Computed values

Calculations on a surface Ta atom (bonded to H and 3 N; level with the adsorbate-free surface's top heavy atom) beside reacted EtOH (split into C2H5O (on Ta) and H (on Ta)) on bare θ-TaN(0001), ending in Ta (surface coverage 1.12 nm⁻²) with r2SCAN on r2SCAN+rVV10 geometries (remark: the surface is metastable, as it has a lower form; other products may be lower) yield a ground-state QTAIM charge of Ta of 0.96 e and a final-state Bader charge of Ta, including the core-hole charge of 0.33 e.

With r2SCAN on r2SCAN+rVV10 geometries, we obtain for a surface Ta atom (bonded to H and 10 Ta; level with the adsorbate-free surface's top heavy atom; one of 2 alike) beside the adsorbed product of the step NH3 → NH2* + H* (NH3 dissociates at a bond to H) on clean Ta(110) surface (surface coverage 0.81 nm⁻²) (remark: the product may have lower forms) a ground-state QTAIM charge of Ta of 0.09 e, a final-state Bader charge of Ta, including the core-hole charge of -0.62 e and a highest minus lowest initial-state Ta 4f7/2 core-level shift (CLS) among like atoms of 0.08 eV.